First-principles data

We ran r²SCAN on the 15 O atoms (those within 4 Å of the defect) at an O vacancy holding one H (charge -1; as H on metal; the missing O was bonded to 2 In and 1 Ga; nearest metals Ga at 1.7 Å, In at 1.8 Å, In at 2.2 Å, Ga at 3.3 Å and Zn at 3.5 Å) in amorphous InGaZnO4 generated with a cooling rate of 3 K/ps (remark: not checked against measurements; a learned potential made the glass; it may ionize in a larger cell; metals trap two of the electrons, and in HSE06 such forms are almost never as stable as charge +1; without the cell's charged background, about 0.2 eV higher per unit of positive charge) and found that its mean initial-state O 1s binding-energy shift (relative to the same atoms without the defect) is -0.16 eV.

We ran r2SCAN+rVV10 on a free-standing (101) slab of polar orthorhombic (Pca21) HfO2 with 8 cation layers (slab at +1.5% equibiaxial strain, polar axis along [001], coverage of 1 OH⁻ (positive face) and 1 H⁺ (negative face) per 37 Å²) (remark: not checked against measurements) and found that its change from the bulk in the spacing between cation layers 1 and 2 (counted from the polarization's positive face) is -23.6 %, its change from the bulk in the spacing between cation layers 2 and 3 (counted from the polarization's positive face) is 9.1 %, its change from the bulk in the spacing between cation layers 3 and 4 (counted from the polarization's positive face) is -2.4 %, its change from the bulk in the spacing between cation layers 4 and 5 (counted from the polarization's positive face) is 1.7 %, its change from the bulk in the spacing between cation layers 5 and 6 (counted from the polarization's positive face) is -2.1 % and its change from the bulk in the spacing between cation layers 6 and 7 (counted from the polarization's positive face) is 6.1 %.

When a surface O atom (bonded to H and Si, and to Hf of the adsorbate; level with the adsorbate-free surface's top heavy atom) beside the adsorbed product of the step O-Hf(NEt2)3* + H2O → O-Hf(NEt2)2(OH)* + HNEt2 (earlier: Hf(NEt2)4 binds at O-H and loses NEt2 as HNEt2) on low-cristobalite SiO2 (101) facet terminated by single silanols at 4.9/nm² (areal coverage of 0.61 per square nanometer) is calculated with r2SCAN+rVV10 (remark: the product may have lower forms), the bond length O-H is 0.97 Å, the bond length O-Si is 1.65 Å and the bond length O-Hf (to the adsorbate) is 2.54 Å.